Calculated properties

Within r²SCAN+rVV10 with HSE06 band edges, substitutional arsenic on the gallium site (AsGa) in GaAlSb₂ (P4̄m2, tetragonal) (atomically ordered alloy) is found to have a ZPL position for electron capture by a center of charge +1 of 0.58 eV, a lattice relaxation energy for electron capture by the +1 charge state of 0.08 eV and an emission bandwidth at 300 K for electron capture by a center of charge +1 of 0.16 eV.
Within r²SCAN with HSE06 band edges, substitutional niobium on the aluminum site (NbAl) in CuAu-ordered GaAlAs₂ (atomically ordered alloy) is found to have a ZPL position for electron capture by a center of charge +1 of 1.27 eV, a lattice relaxation energy for electron capture by the +1 charge state of 0.10 eV and an emission bandwidth at 300 K for electron capture by a center of charge +1 of 0.17 eV.
Sr on Si's site in ZrSiO4 (I41/amd) was studied in r²SCAN with HSE06 band edges + a polaron self-interaction correction (remark: a charge may not be stable), where its ZPL position for electron capture by a center of charge -1 equals 3.87 eV, its lattice relaxation energy for electron capture by the -1 charge state equals 1.63 eV, its ⟨ħω⟩ (e⁻ capture, initial q = -1) equals 77 meV, its classical barrier height Eb for radiationless electron capture at defect charge -1 equals 0.77 eV and its emission bandwidth at 300 K for electron capture by a center of charge -1 equals 0.88 eV.
Substitutional sodium on the zinc site (NaZn) in MgZnSe₂ (P4̄m2, tetragonal) (atomically ordered alloy) was studied in r²SCAN+rVV10 with HSE06 band edges (remark: this method missed its lab check on levels), where its ZPL position for electron capture by a center of charge 0 equals 2.27 eV, its lattice relaxation energy for electron capture by the 0 charge state equals 0.45 eV, its ⟨ħω⟩ (e⁻ capture, initial q = 0) equals 27 meV, its lower bound on the electron–phonon coupling strength (Huang–Rhys S) for electron capture at defect charge 0 equals 16.7, its classical barrier height Eb for radiationless electron capture at defect charge 0 equals 1.84 eV and its emission bandwidth at 300 K for electron capture by a center of charge 0 equals 0.37 eV.
Within DD-RSH-CAM, substitutional cobalt on the tantalum site (CoTa) in Ta₃N₅ (Cmcm, orthorhombic) (substitutional on Wyckoff letter c (multiplicity 4), nitrogen coordination number 6, mean neighbour distance 2.08 Å) (remark: this method missed its lab check on levels) is found to have a ZPL position for electron capture by a center of charge +3 of 1.36 eV, a lattice relaxation energy for electron capture by the +3 charge state of 0.98 eV, a ⟨ħω⟩ (e⁻ capture, initial q = +3) of 155 meV and a classical barrier height Eb for radiationless electron capture at defect charge +3 of 0.04 eV.
Pb on Ga's site in zinc-blende GaP (F-43m) was studied in HSE (remark: this method missed its lab check on levels), where its ZPL for capture of a valence-band hole (initial charge state 0) equals 1.68 eV, its reorganisation energy λ for hole capture by a centre of charge 0 equals 0.24 eV, its mean energy of the phonons coupled to hole capture by a centre of charge 0 equals 38 meV, its S (Huang–Rhys, lower bound) for h⁺ capture at q = 0 equals 6.3, its classical activation energy for non-radiative capture of a hole by the defect with charge 0 equals 2.16 eV and its vertical emission energy for radiative hole capture by the 0 state equals 1.44 eV.
Within HSE, substitutional lead on the aluminum site (PbAl) in zinc-blende AlP (F4̄3m, cubic) (remark: this method missed its lab check on levels) is found to have a ZPL for capture of a valence-band hole (initial charge state 0) of 1.95 eV, a reorganisation energy λ for hole capture by a centre of charge 0 of 0.31 eV, a mean energy of the phonons coupled to hole capture by a centre of charge 0 of 43 meV, a S (Huang–Rhys, lower bound) for h⁺ capture at q = 0 of 7.2, a classical activation energy for non-radiative capture of a hole by the defect with charge 0 of 2.18 eV and a vertical emission energy for radiative hole capture by the 0 state of 1.64 eV.
Within r²SCAN+rVV10 with HSE06 band edges, substitutional platinum on the zinc site (PtZn) in zinc-blende ZnTe is found to have a ZPL position for electron capture by a center of charge 0 of 1.27 eV, a lattice relaxation energy for electron capture by the 0 charge state of 0.19 eV, a ⟨ħω⟩ (e⁻ capture, initial q = 0) of 16 meV, a lower bound on the electron–phonon coupling strength (Huang–Rhys S) for electron capture at defect charge 0 of 11.6, a classical barrier height Eb for radiationless electron capture at defect charge 0 of 1.55 eV and an emission bandwidth at 300 K for electron capture by a center of charge 0 of 0.24 eV.